Simulation summary

Formula  Method  Remark  Calculated insulator gap [eV]
a-B0.6Be0.4O1.3/4H-SiC insulator-semiconductor interface  dielectric-dependent PBE0  a learned potential made the glass  9.190
a-Ga0.6Hf0.4O1.24N0.31/gallium nitride insulator-semiconductor interface  dielectric-dependent PBE0  a learned potential made the glass  4.632
a-Ta2O5/indium phosphide insulator-semiconductor interface  dielectric-dependent PBE0  a learned potential made the glass; this method failed its lab check  5.679
a-La0.8Al0.2O1.29N0.14/gallium nitride insulator-semiconductor interface  dielectric-dependent PBE0  a learned potential made the glass  4.173
amorphous Ho0.9Ge0.1O1.55 on monolayer WSe2  dielectric-dependent PBE0  a learned potential made the glass; this method failed its lab check; 4f levels left out  5.572
amorphous Sr0.7Y0.3O1.15 on Ge  dielectric-dependent PBE0  a learned potential made the glass; this method failed its lab check  4.671
a-Zr0.7Al0.3O1.13N0.48/4H-SiC insulator-semiconductor interface  dielectric-dependent PBE0  a learned potential made the glass  4.198
amorphous Sc0.9Zr0.1O1.55 on Si  dielectric-dependent PBE0  a learned potential made the glass; this method failed its lab check  5.824
a-Ho2O3/gallium nitride insulator-semiconductor interface  dielectric-dependent PBE0  a learned potential made the glass; 4f levels left out  5.244
amorphous NbTaO5 on InP  dielectric-dependent PBE0  a learned potential made the glass; this method failed its lab check  5.088
amorphous B0.9Si0.1O1.13N0.28 on GaAs  dielectric-dependent PBE0  a learned potential made the glass; this method failed its lab check  8.468
a-TiO1.45N0.36/gallium arsenide insulator-semiconductor interface  dielectric-dependent PBE0  a learned potential made the glass; this method failed its lab check  3.437